Calculated properties

Compound, Space group, Functional, Result
KGaPbS4, I-4, SevenNet-l3i5 (machine-learned potential), E_form -0.59 eV/atom
Sc5InN6, P4/mmm, PET-MAD-S 1.6 (machine-learned potential), V/N 11.5 A^3/atom